Calculations on Re_Mn (site 1 of 3) in rhombohedral MnGa (R-3m, rhombohedral) (site fraction 1/13) with DFT-PBEsol yield a D(E) averaged from about 0.4 eV below to about 0.4 eV above EF of 0.841 states/eV per atom, a spin polarization P close to the Fermi level of 12.77 %, a total spin magnetic moment of the cell of 22.44 Bohr magnetons and a maximum local spin moment of 2.130 Bohr magnetons.
Calculations on tetragonal HfCu4Zn4 (I4/mmm, tetragonal) with r2SCAN+SOC yield a D(E) averaged from about 0.4 eV below to about 0.4 eV above EF of 0.314 states/eV per atom.
With r2SCAN+D3(BJ)+SOC, we obtain for In_Au in L10 AuCu (P4/mmm, tetragonal) (site fraction 1/16) (remark: doubtful: it includes the strain energy of another functional's geometry) a ΔE_sub of 0.0 eV.
With DFT-HSE06, we obtain for neutral Br_Cl in a sheet of Bi2O2ClBr (in-plane strain εxx = εyy = -2%, 24 atoms per cell) a computed largest energy gap near the Fermi level of 3.675 eV and a computed HOMO-LUMO gap of 3.675 eV.